crystal; symmetry; case; theory; mean nearest-neighbour (NN) distance of strontium for a coordination number of 12 [Å]
BaSrZr2O6; Pmma; superlattice with 2/2 periodicity; DFT (PBE); 2.952
BaSrTi2O6 (BST50); Pmma; superlattice with 2/2 periodicity; DFT (PBEsol); 2.766